Compound, Symmetry, Theory, Volume [Å³ per atom]
TaTi2, Cmcm, GGA-PBEsol, 17.1
PbSn3Se2S2, Cmmm, r²SCAN, 26.5